Simulation summary

Formula	Symmetry	Case	Theory	Remark	Result
2H-MoSe2	P63/mmc	Nb on Mo's site, in the growth that favours it most	r2SCAN+rVV10 with HSE06 band edges	The perfect crystal gains by a distortion that a defect or a carrier set off in another calculation, so it is probably unstable at 0 K, and these numbers are for the undistorted form	formation energy with Fermi level in mid gap -0.22 eV
SrZnAsI	R-3m	-	r2SCAN+rVV10	-	energy above hull 45 meV/atom; cohesive energy 3.23 eV/atom; density 5.00 g/cm³; formation energy with spin-orbit coupling -1.185 eV/atom